Simulation summary

V6PtZn (Pm-3, cubic) by LDA -> computed E_g 0.00 eV
AgAsO3 (R-3, rhombohedral) by HSE06 -> computed E_g 2.18 eV